Mo₄Nb (R3̄m); PET-OMAD-S (machine-learned potential); min. optical phonon freq. at Γ (imag. as negative) 64.24 cm^-1
thallium tetrachlorozincate (P2₁); DFT-PBE; min. optical phonon freq. at Γ (imag. as negative) 24.01 cm^-1
MgZnTe2 (P3m1); DFT-PBE; min. optical phonon freq. at Γ (imag. as negative) 39.80 cm^-1
CuLa₂NiSb₄ (P4̄m2); PET-OMat-S (machine-learned potential); min. optical phonon freq. at Γ (imag. as negative) 12.36 cm^-1
Al₂AsP (R3m); DFT (LDA); min. optical phonon freq. at Γ (imag. as negative) 85.17 cm^-1
Ba₂HfSe₆Ti (P3̄m1); SevenNet-l3i5 (machine-learned potential); min. optical phonon freq. at Γ (imag. as negative) -44.72 cm^-1
PdSeS (P21/c); r2SCAN+rVV10; min. optical phonon freq. at Γ (imag. as negative) 24.70 cm^-1
MgO₇Zn₆ (R3m); rigid-ion Morse (force field); min. optical phonon freq. at Γ (imag. as negative) 40.58 cm^-1
Ti3InN4 (Pm-3m); DFT-r2SCAN; min. optical phonon freq. at Γ (imag. as negative) 143.9 cm^-1
mercurous oxide (Pn3̄m); PET-OMat-S (machine-learned potential); min. optical phonon freq. at Γ (imag. as negative) -199.2 cm^-1
RuNi (P4/mmm), on the lattice of RuIr; DFT-PBE; min. optical phonon freq. at Γ (imag. as negative) 133.5 cm^-1
Ga₄SSe₂Te (P3m1), -4.5% biaxial strain in the (0001) plane; PET-MAD-S 1.6+D3(BJ) (machine-learned potential); min. optical phonon freq. at Γ (imag. as negative) 19.28 cm^-1
boron monophosphide (Fmm2); rVV10; min. optical phonon freq. at Γ (imag. as negative) 270.5 cm^-1
TaSi2 (P6222), on the lattice of TaGe2; DFT-PBEsol; min. optical phonon freq. at Γ (imag. as negative) 95.32 cm^-1
N₄Nb₃Ta (Pmm2); PET-OMAD-S (machine-learned potential); min. optical phonon freq. at Γ (imag. as negative) 107.2 cm^-1
AlGa₆Sb₇ (Cm); PET-OMat-S (machine-learned potential); min. optical phonon freq. at Γ (imag. as negative) 49.41 cm^-1